## wurtzite-type AlN containing Hf at 18.8% of cation sites and charge-balancing cation vacancies at 6.25% of cation sites, stress-free, one quasi-random Al36Hf9N48 cell, single domain
HSE06 results
remark: not checked against measurements
elastic constant C11: 310 GPa
elastic constant C12: 132 GPa
elastic constant C13: 109 GPa
elastic constant C33: 223 GPa
elastic constant C44: 96 GPa

## wurtzite-structure Al0.75Sc0.25N with 12.5% of its cation sites occupied by B, stress-free, one quasi-random Al30Sc12B6N48 cell, single domain
LDA results
remark: not checked against measurements
elastic constant C11: 298 GPa
elastic constant C12: 149 GPa
elastic constant C13: 130 GPa
elastic constant C33: 208 GPa
elastic constant C44: 104 GPa